DFT results

r2SCAN+U gives the thallium uranium tantalum oxide Tl$_2$U$_3$TaO$_{12}$ (space group #2) a volume of 18.8 Å³/atom.